Calculated properties

Sc2TaNbO8 (space group P2), -0.75% uniaxial strain along [001] by r²SCANh => calculated minimum direct band gap 5.076 eV
Ga5AlAs6 (space group P3m1, no. 156), under biaxial strain of -1.2% in the (0001) plane by HSE06@PBE => calculated minimum direct band gap 1.522 eV
W4S7Se (space group Pm, no. 6) by GGA-PBE => calculated minimum direct band gap 1.354 eV
In6TeSSe4 (space group Cm, no. 8) by PBEsol+D3(BJ) => calculated minimum direct band gap 0.719 eV